Calculated properties

2H-tin(IV) sulfide [P-3m1]
functional: rev-vdW-DF2
lowest q = 0 optical phonon frequency ν_opt (minus sign if imaginary): 195.6 1/cm

Ba2SnBi5 [I4mm]
functional: r²SCAN
lowest q = 0 optical phonon frequency ν_opt (minus sign if imaginary): 26.73 1/cm